(100)-oriented Si slab with a 2×1 reconstruction and every dimer atom singly terminated by Br, one impact of a neutral 50 eV Ar atom, incident along the normal, aimed at a point 0.1 Å from the highest atom, which is Br, on a line that passes 0.10 Å from Br 2.1 Å above the top and 0.70 Å from Si at the top, slab at 0 K, depths below the host's highest atom, negative above it by r2SCAN molecular dynamics (remark: one trajectory, not a mean) => distance from the projectile to the nearest atom at 43.5 fs 4.08 Å
bare (-111)-oriented monoclinic HfO2 surface, one impact of a neutral 50 eV Ar atom, incident along the normal, aimed at a point 0.1 Å from the highest Hf atom, on a line that passes 1.69 Å from O at the top and 0.10 Å from Hf 0.9 Å below the top, slab at 0 K, depths below the host's highest atom, negative above it by r2SCAN molecular dynamics (remark: the pseudopotentials make the closest collision's repulsion too high; one trajectory, not a mean) => distance from the projectile to the nearest atom at 26.8 fs 1.66 Å, distance from the projectile to the nearest atom at 33.8 fs 2.54 Å, distance from the projectile to the nearest atom at 40.2 fs 2.90 Å, distance from the projectile to the nearest atom at 46.5 fs 3.32 Å
pristine Pt(111), one impact of a neutral 14.3 eV Xe atom, target at 0 K, bombarded at 45° to the normal, line of incidence 1.61 and 0.84 Å from two Pt atoms in the top surface plane, depth zero at the highest host atom, negative on the vacuum side by r2SCAN molecular dynamics (remark: one trajectory, not a mean) => distance from the projectile to the nearest atom at 77.3 fs 2.07 Å, distance from the projectile to the nearest atom at 91.3 fs 2.26 Å, distance from the projectile to the nearest atom at 144.9 fs 2.64 Å, distance from the projectile to the nearest atom at 196.9 fs 3.38 Å, distance from the projectile to the nearest atom at 231.3 fs 4.08 Å, distance from the projectile to the nearest atom at 283 fs 4.80 Å
pristine W(110), one impact of a neutral 50 eV Ar atom, normal incidence, aimed 0.1 Å from the topmost W atom, impact parameters 0.10 Å to top-layer W and 1.48 Å to W lying 2.1 Å below the top, slab temperature 0 K, depth measured from the topmost host atom (negative above it) by r2SCAN molecular dynamics (remark: one trajectory, not a mean) => distance from the projectile to the nearest atom at 27.1 fs 1.79 Å, distance from the projectile to the nearest atom at 33.6 fs 2.78 Å, distance from the projectile to the nearest atom at 39.7 fs 3.71 Å, distance from the projectile to the nearest atom at 45.8 fs 4.21 Å, distance from the projectile to the nearest atom at 51.8 fs 4.72 Å
graphite(0001), one impact of a neutral 42 eV Ar atom, incident along the normal, on a line that passes 0.08 Å from C at the top and 1.36 Å from C at the top, slab at 0 K, depths below the host's highest atom, negative above it by r2SCAN molecular dynamics (remark: one trajectory, not a mean) => distance from the projectile to the nearest atom at 0.9 fs 3.42 Å, distance from the projectile to the nearest atom at 5.5 fs 2.77 Å, distance from the projectile to the nearest atom at 10.1 fs 2.14 Å, distance from the projectile to the nearest atom at 15 fs 1.57 Å, distance from the projectile to the nearest atom at 19.8 fs 1.31 Å, distance from the projectile to the nearest atom at 22.3 fs 1.40 Å